First-principles data

We ran r2SCAN+rVV10 on P-4m2 InGaSb₂(100) [zincblende (110)]/I-42d ZnSnSb₂(110) and found that its separation work is 1.27 J m⁻², its minimum distance across the interface is 2.60 Å and its interface dipole is -0.02 eV.

We ran r2SCAN+rVV10 with HSE06 band edges on Pt(001) on top of Sc₂Si₂O₇(110) and found that its Schottky barrier height for electrons is 2.61 eV.

When I4₁/amd YSi₂(103)/R-3m YOF(0001) is calculated with r2SCAN+rVV10 (remark: this method failed a lab check: work of separation), the separation work is 0.56 J m⁻².

We ran r2SCAN+rVV10 with HSE06 band edges on the P-62m Pd₂Si(0001)/Fm-3m CeO₂(111) interface (remark: this method failed a lab check: a barrier's change between two metals on one substrate) and found that its Schottky barrier height for electrons is 0.75 eV and its Schottky barrier height for holes is 2.73 eV.

When Si0.84375Ge0.15625/Si0.96875Sn0.03125 on Si0.75Ge0.25(110) is calculated with HSE06 + spin-orbit coupling, the CBO (second layer − the first layer) is -0.046 eV, the VBO (first layer − the second layer) is 0.024 eV, the theoretical bandgap of the first layer is 1.053 eV and the theoretical bandgap of the second layer is 1.030 eV.

We ran r²SCAN on Se substituting for Ge at the NiGe(212)/Ge(001) interface (sheet concentration of 0.78×10¹⁴ atoms/cm²) (remark: the Fermi level reaches a band edge; an idealized interface; this method failed its lab check) and found that its ΔφBn, doped minus clean interface is -0.10 eV.

When C2/m Hf₂Te(001)/P-3m1 HfS₂(0001) is calculated with r2SCAN+rVV10, the minimum interfacial distance is 2.67 Å and the interface dipole is -1.78 eV.

When ZnSe/Cd₀.₈₁₂₅Mg₀.₁₈₇₅S grown on GaAs(001) is calculated with HSE06 + spin-orbit coupling, the CBO (second layer − the first layer) is -0.606 eV, the VBO (first layer − the second layer) is 0.732 eV, the theoretical bandgap of the first layer is 2.318 eV and the theoretical bandgap of the second layer is 2.445 eV.

When amorphous La0.9Zr0.1O1.55 on GaN is calculated with r2SCAN with hybrid band edges (remark: a learned potential made the glass), the valence band offset (barrier for holes) is 0.132 eV.

We ran r²SCAN on a RhBi/β-Ga₂O₃(100) Schottky contact and found that its interface energy per unit area is 0.99 J m⁻².

We ran r2SCAN+rVV10 on Pm-3n Nb₃Te(100)/Pnma NdBO₃(100) (remark: this method failed a lab check: work of separation) and found that its separation work is 1.40 J m⁻².

When a P4₂/nmc HfO₂(101)/6H SiC(0001)B heterostructure is calculated with r2SCAN+rVV10 with HSE06 band edges, the VBO (film − the substrate) is -1.99 eV and the CBO (film − the substrate) is 1.40 eV.

We ran r²SCAN on IrSi on Si(110), with segregated In and found that its interface energy per unit area is 1.17 J m⁻².

We ran r2SCAN+rVV10 on 1L-PtSe₂ on a Hf(0001) electrode and found that its work of adhesion W_adh for rigid separation is 2.460 J m⁻², its interfacial separation d_int is 2.241 Å, its WF of the contact is 4.551 eV and its vacuum-level shift ΔE_vac upon sheet adsorption is 0.403 eV.

We ran r2SCAN with hybrid band edges on a 1L-MoS₂ channel with a Mg₀.₆La₀.₄O₁.₂ dielectric (remark: a learned potential made the glass; this method failed its lab check) and found that its conduction band offset (barrier for electrons) is 3.399 eV and its valence band offset (barrier for holes) is -0.094 eV.

When an I4/mmm Ba₃In₂O₆(001)/F-43m SiC(110) heterostructure is calculated with r2SCAN+rVV10 with HSE06 band edges, the VBO (film − the substrate) is -1.05 eV and the CBO (film − the substrate) is -1.16 eV.